Rh₂LaSrO₆ (Pmn2₁)
functional: DFT (r2SCAN)
DOS(E_F): 0.39 per eV per atom

Hf₂PS (R3m)
functional: DFT (r2SCAN)
DOS(E_F): 0.57 per eV per atom